Simulation summary

Compound	Space group	Case	Functional	Remark	Result
hafnium oxide HfO2	Pca21, orthorhombic	substitutional B on the O site (B_O), on the 4a site with 3 Hf + 1 O neighbours at a mean 2.21 Å	r2SCAN with HSE06 band edges	the host's gap may be too narrow	(3+/2+) CTL above the VBM 3.62 eV; (3+/2+) CTL below the CBM 2.46 eV; (0/1−) CTL above the VBM 4.19 eV; (0/1−) CTL below the CBM 1.89 eV; (1−/3−) CTL above the VBM 4.47 eV; (1−/3−) CTL below the CBM 1.61 eV
ZrO2	Pca21	Sr on Zr's site	r2SCAN with HSE06 band edges + a polaron self-interaction correction	a charge may not be stable; the host's gap may be too narrow; the carriers probably lie mostly on the host's atoms	(1−/2−) CTL above the VBM 1.19 eV; (1−/2−) CTL below the CBM 4.31 eV
3C-CSi	F-43m, cubic	vacancy–N defect pair (V_C–N_C), in its lowest form at each charge	DFT (r2SCAN)	one charge would lose its carrier to a band; not checked against measurements	(0/1−) CTL above the VBM 1.78 eV; pressure coefficient of the (0/-1) transition level relative to the valence band maximum 7 meV/GPa; pressure coefficient of the energy separation from the (0/-1) level up to the CBM -10 meV/GPa
Si adatom on a freestanding 2H-MoS2 monolayer	-	-	hybrid DFT (HSE06)	the carrier is lower when delocalised; such values missed their lab check	(0/1−) CTL above the VBM 2.56 eV; (0/1−) CTL below the CBM -0.34 eV; (0/-1) charge transition level relative to the vacuum level -3.81 eV
diamond cubic Si	Fd-3m	C on Si's site next to Zn on Si's site, net spin 2 μB at charge 0 and 1 μB at charge -1	DFT (r2SCAN)	the spin is unsure; depends on the cell's size; this method missed its lab check	(0/1−) CTL above the VBM 0.17 eV; (0/1−) CTL below the CBM 0.61 eV
B4C	Cm, monoclinic	As at an interstitial site (As_i)	hybrid DFT (HSE06)	a lower state may be missing; a charge may not be stable; the host's gap may be too narrow; the guest may have taken a host atom's site; this method missed its lab check	(3+/1+) CTL above the VBM 0.24 eV; (3+/1+) CTL below the CBM 3.56 eV
Nb_Mo substitutional impurity in unsupported Janus monolayer MoSSe with 2H structure	-	-	r2SCAN+rVV10	such values missed their lab check	(1+/0) CTL above the VBM -0.25 eV; (1+/0) CTL below the CBM 1.92 eV; (+1/0) charge transition level relative to the vacuum level -6.13 eV; (0/1−) CTL above the VBM 0.52 eV; (0/1−) CTL below the CBM 1.15 eV; (0/-1) charge transition level relative to the vacuum level -5.36 eV
beta-Ga2O3	C2/m, monoclinic	substitutional Rh on the Ga site (Rh_Ga), in its lowest form at each charge	hybrid DFT (HSE06)	not checked against measurements	(2+/1+) CTL above the VBM 0.32 eV; pressure coefficient of the (+2/+1) transition level relative to the valence band maximum -5 meV/GPa; pressure coefficient of the energy separation from the (+2/+1) level up to the CBM 51 meV/GPa
adatom of H on free-standing monolayer WS2 (2H) under 2% biaxial tension	-	-	r2SCAN+rVV10	the same atoms are lower as another defect; such values missed their lab check	(1+/0) CTL above the VBM 0.89 eV; (1+/0) CTL below the CBM 0.58 eV; (+1/0) charge transition level relative to the vacuum level -4.93 eV
beta-N4Si3	-	substitutional Ir on the Si site (Ir_Si)	G0W0@r2SCAN + r2SCAN relaxation energies	spin-orbit coupling matters here, and is left out; less sure for a partly filled d or f shell; a charge may not be stable; the carriers may be the host's own; the host's gap may be too narrow; not converged with the cell's size; not checked against measurements	(2+/1+) CTL above the VBM 0.08 eV
theta-Al2O3	C2/m	vacancy of O next to a vacancy of O, in its lowest form at each charge	hybrid DFT (HSE06)	its two charges lie on unlike sites or axes; not checked against measurements	(2+/0) CTL above the VBM 3.42 eV; pressure coefficient of the (+2/0) transition level relative to the valence band maximum -17 meV/GPa; pressure coefficient of the energy separation from the (+2/0) level up to the CBM 63 meV/GPa
zinc-blende AsGa	-	vacancy–C defect pair (V_As–C_As), in its lowest form at each charge	hybrid DFT (HSE06)	the pair may not be bound	(0/2−) CTL above the VBM 1.14 eV; pressure coefficient of the (0/-2) transition level relative to the valence band maximum -44 meV/GPa; pressure coefficient of the energy separation from the (0/-2) level up to the CBM 161 meV/GPa
alpha-quartz O2Si	P3221, trigonal	substitutional B on the Si site (B_Si), net spin 2 μB at charge +1 and 1 μB at charge 0, in a metastable form at charge +1	DD-r2SCAN	the same atoms are lower as another defect	(1+/0) CTL above the VBM 1.52 eV; (1+/0) CTL below the CBM 9.06 eV
ordered Sc0.125Al0.875N	Cm, monoclinic	substitutional Sb on the Al site (Sb_Al), an ordered alloy, on the 2a site with 4 N neighbours at a mean 1.91 Å	G0W0@r2SCAN + r2SCAN relaxation energies	a charge may not be stable; the host's gap may be too narrow; not converged with the cell's size; not checked against measurements	(2+/1+) CTL above the VBM 3.17 eV; (1+/0) CTL above the VBM 3.16 eV
wurtzite GaN	P63mc	F on N's site, net spin 1 μB at charge +1 and 0 μB at charge 0	DD-r2SCAN	one charge is never the lowest (negative U)	(1+/0) CTL above the VBM 2.75 eV; (1+/0) CTL below the CBM 0.94 eV
wurtzite AlN	P63mc	O on N's site, in its lowest form at each charge	DFT (r2SCAN)	not checked against measurements	(1+/1−) CTL above the VBM 4.61 eV; pressure coefficient of the (+1/-1) transition level relative to the valence band maximum 18 meV/GPa; pressure coefficient of the energy separation from the (+1/-1) level up to the CBM 24 meV/GPa